DFT results

According to PET-OMAD-S+D3(BJ) (machine-learned potential), Na₂Li₂CaP₂ (R-3m) (under uniaxial strain of -2.4% in the [1-100] direction, other dimensions fixed) has an elastic strain energy of 3.393 meV per atom and a uniaxial stress σ (positive in tension) of -2.610 GPa.

According to rVV10, ScInSb2S6 (R3m) (-1.5% biaxial strain in the (0001) plane) has an elastic strain energy of 4.061 meV per atom and an average in-plane stress (σxx + σyy)/2 (tensile > 0) of -1.849 GPa.

At the MACE-MPA-0 (machine-learned potential) level, Mg₂ScTaO₆ (R3) ((0001) plane strained biaxially by +1.5%, remaining dimensions unchanged) shows an elastic strain energy of 6.073 meV per atom and an average in-plane stress (σxx + σyy)/2 (tensile > 0) of 5.547 GPa.

At the LDA level, PdSeO₃ (P2₁/m) ((001) plane strained biaxially by -2.4%, remaining dimensions unchanged) shows an elastic strain energy of 5.198 meV per atom and an average in-plane stress (σxx + σyy)/2 (tensile > 0) of -2.197 GPa.

According to r2SCAN, InBP₂ (R3m) (+2.4% uniaxial deformation along [1-100]) has an elastic strain energy of 3.255 meV per atom and a uniaxial stress σ (positive in tension) of 2.269 GPa.

According to MACE-MPA-0 (machine-learned potential), Sn₂Si₇C (R3m) (+1.5% (0001) biaxial strain) has an elastic strain energy of 4.084 meV per atom and an average in-plane stress (σxx + σyy)/2 (tensile > 0) of 2.035 GPa.

At the r2SCAN level, Al₃As₂Sb (Imm2) (+1.5% (010) biaxial strain) shows an elastic strain energy of 4.973 meV per atom and an average in-plane stress (σxx + σyy)/2 (tensile > 0) of 2.103 GPa.

At the PET-OMat-S (machine-learned potential) level, InGaZnO₄ (R3m) (+2% (0001) biaxial strain) shows an elastic strain energy of 6.875 meV per atom and an average in-plane stress (σxx + σyy)/2 (tensile > 0) of 4.354 GPa.

According to r2SCAN, Al₃B₂As₅ (R3m) (-1.2% (10-10) biaxial strain) has an elastic strain energy of 3.593 meV per atom and an average in-plane stress (σxx + σyy)/2 (tensile > 0) of -2.542 GPa.

At the PBEsol level, Ba2PbF6 (Immm) (+0.8% biaxial strain in the (010) plane) shows an elastic strain energy of 0.750 meV per atom and an average in-plane stress (σxx + σyy)/2 (tensile > 0) of 0.809 GPa.

At the SOGGA11 level, chalcopyrite-type ZnSiP₂ (+1% (001) biaxial strain) shows an elastic strain energy of 1.166 meV per atom and an average in-plane stress (σxx + σyy)/2 (tensile > 0) of 1.065 GPa.

At the PBEsol level, rock-salt BaO (-1% (001) biaxial strain) shows an elastic strain energy of 2.243 meV per atom and an average in-plane stress (σxx + σyy)/2 (tensile > 0) of -1.635 GPa.

At the PET-OMAD-S (machine-learned potential) level, TaNO (C2/m) (-2.4% biaxial strain in the (100) plane) shows an elastic strain energy of 16.48 meV per atom and an average in-plane stress (σxx + σyy)/2 (tensile > 0) of -8.174 GPa.

At the r2SCAN+rVV10 level, SnCl2 (C2/m) (+2.4% biaxial strain in the (100) plane, other dimensions held) shows an elastic strain energy of 5.549 meV per atom and an average in-plane stress (σxx + σyy)/2 (tensile > 0) of 1.291 GPa.

At the PET-MAD-S 1.6 (machine-learned potential) level, chalcopyrite ZnSiN₂ (+3% (110) biaxial strain) shows an elastic strain energy of 24.24 meV per atom and an average in-plane stress (σxx + σyy)/2 (tensile > 0) of 12.11 GPa.

According to MACE-MPA-0 (machine-learned potential), CaZnOS (P63mc) (-1.5% uniaxial strain along [11-20]) has an elastic strain energy of 1.208 meV per atom and a uniaxial stress σ (positive in tension) of -1.479 GPa.

At the LDA level, AlBN₂ (Pm) (-0.75% (100) biaxial strain) shows an elastic strain energy of 1.138 meV per atom and an average in-plane stress (σxx + σyy)/2 (tensile > 0) of -2.462 GPa.

According to PET-MAD-S 1.6 (machine-learned potential), Mg₂ZnO₃ (I4/mmm) (+2.4% uniaxial deformation along [110]) has an elastic strain energy of 3.570 meV per atom and a uniaxial stress σ (positive in tension) of 4.860 GPa.

According to r2SCAN+D3(BJ), ε-InSe (+3.38% [1-100]/[0001] shear strain) has an elastic strain energy of 0.934 meV per atom and a shearing stress (τ) of 0.289 GPa.

At the SevenNet-l3i5 (machine-learned potential) level, rock-salt InN (-3% uniaxial deformation along [110]) shows an elastic strain energy of 8.645 meV per atom and a uniaxial stress σ (positive in tension) of -7.214 GPa.

According to PET-MAD-S 1.6 (machine-learned potential), HfPt2Au (I4/mmm) (+1% biaxial strain in the (001) plane) has an elastic strain energy of 2.687 meV per atom and an average in-plane stress (σxx + σyy)/2 (tensile > 0) of 2.583 GPa.

According to r2SCAN+SOC, HgMoO₄ (C2/c) (+1.2% (100) biaxial strain) has an elastic strain energy of 1.023 meV per atom and an average in-plane stress (σxx + σyy)/2 (tensile > 0) of 0.968 GPa.

According to r2SCAN, CuHg2BS4 (I-4) (-0.75% uniaxial strain along [100]) has an elastic strain energy of 0.196 meV per atom and a uniaxial stress σ (positive in tension) of -0.435 GPa.

According to SevenNet-0 (machine-learned potential), Cu5Ge (R32) (+1.6% biaxial strain in the (0001) plane) has an elastic strain energy of 2.895 meV per atom and an average in-plane stress (σxx + σyy)/2 (tensile > 0) of 2.330 GPa.